{"formula": "IrCl(CO)3* dissociation into IrCl(CO)2* and CO* on Si-precovered Ir(111) (7.8 Si/nm²)", "case": "1.03 nm² surface supercell", "xc": "harmonic transition-state theory on r2SCAN+rVV10//rev-vdW-DF2", "remark": "the same calculation in rev-vdW-DF2 missed its lab check on clean surfaces' barriers; the barrier may be far too high, as the path may not begin at the reactant's lowest pose; only an estimate, as no saddle converged; may be too fast, as any rise to the separated fragments isn't counted", "log₁₀ of the surface reaction probability per collision from the gas phase at 300 °C": 0.0}
{"formula": "the reaction Ru(C2H5)Cp(CO)2* → Ru(cyclo[CCHCHCHCH])(C2H5)(CO)2* + H* on Ru(10-15) precovered with 4.1 C2H5 per nm²", "case": "1.69 nm² cell", "xc": "harmonic transition-state theory on RPBE//rev-vdW-DF2", "remark": "the barrier may be far too high, as the path may not begin at the reactant's lowest pose; any barrier to entering the layer is left out; may be too fast, as any rise to the separated fragments isn't counted", "log10 of the reactive sticking probability at 300 °C, assuming no blocking by the layer": -28.9}
{"formula": "the reaction CH3CH(CH3)OH* → CH3CH(CH2)OH* + H* on Mo(110) precovered with 8.0 Cl per nm²", "case": "1.12 nm² cell", "xc": "harmonic transition-state theory on r2SCAN+rVV10//rev-vdW-DF2", "remark": "the same calculation in rev-vdW-DF2 missed its lab check on clean surfaces' barriers; the barrier may be too high, as the path starts above the reactants' lowest state; the layer rearranges into a higher form than its reference, and a lower one may exist; may be too fast, as any rise to the separated fragments isn't counted", "log10 of the reactive sticking probability at 300 °C, assuming no blocking by the layer": -14.0}